{"compound": "VSe", "space_group": "#194", "method": "GGA-PBEsol", "remark": "not the ground state", "density of states within about 0.2 eV of the Fermi energy [states/eV per atom]": 0.997, "near-E_F spin polarization [%]": 42.21, "largest single-site spin moment (m_max) [μB]": 1.684, "isotropically averaged Drude plasma energy [eV]": 3.615, "ω_p (basal plane) [eV]": 2.679, "Drude plasma energy ħω_p along the c axis [eV]": 4.985}
{"compound": "LaZn5", "space_group": "P6/mmm", "method": "LAK", "density of states within about 0.2 eV of the Fermi energy [states/eV per atom]": 0.332}
{"compound": "MoAg2", "space_group": "#71", "method": "WC", "density of states within about 0.2 eV of the Fermi energy [states/eV per atom]": 1.034, "⟨v_F⟩ [10⁵ m/s]": 2.934, "near-E_F spin polarization [%]": 30.66, "largest single-site spin moment (m_max) [μB]": 0.524}
{"compound": "L10 NiCu", "method": "GGA-PBEsol", "remark": "doubtful", "density of states within about 0.2 eV of the Fermi energy [states/eV per atom]": 1.154}